crystal  system  method  remark  thermodynamic threshold (T = 0 K) [eV]
gas-phase ion-pair formation e⁻ + Ir(MeCp)(C4H6) → Ir(MeCp)⁻ + 1,3-C4H6⁺ + e⁻  ligand: butadiene  PBE0-D3(BJ)//ωB97X-D3(BJ)  not checked against measurements  12.45